Computed values

formula, symmetry, case, method, remark, result
Al16Pt7Ti6, Fm-3m, "Zr on the Ti site, 1-in-6 replacement", r2SCAN, -, density of states N(E) averaged over approximately EF ± 0.4 eV 0.287 states/eV per atom
GaAl19Mn6, Cm, -, BEEF-vdW, -, density of states N(E) averaged over approximately EF ± 0.4 eV 0.510 states/eV per atom; spin polarisation near the Fermi level 1.97 %; maximum local spin moment 1.469 μ_B
Zr3HfSTe7, P3m1, "Ti on the Hf site, 1-in-4 replacement", r2SCAN+D3(BJ), -, density of states N(E) averaged over approximately EF ± 0.4 eV 0.242 states/eV per atom
CsCl-type iron monosilicide, -, -, r2SCAN, -, density of states N(E) averaged over approximately EF ± 0.4 eV 0.456 states/eV per atom
HfIr3, Pm-3m, -, AM05, doubtful, density of states N(E) averaged over approximately EF ± 0.4 eV 0.696 states/eV per atom
Sn3Si2, Imma, "neutral Sn antisite on the Si site (site 1 of 2), simulation box of 30 atoms", PBEsol, -, density of states N(E) averaged over approximately EF ± 0.4 eV 0.121 states/eV per atom
Zn5Y2Si, P2_1/m, "neutral vacant Zn site (5-fold site), simulation box of 32 atoms", N12, -, density of states N(E) averaged over approximately EF ± 0.4 eV 0.419 states/eV per atom
Nb5Si3, Fmmm, "Ir substituting for Si (10-fold site), 1 in 12", r2SCAN, -, density of states N(E) averaged over approximately EF ± 0.4 eV 0.429 states/eV per atom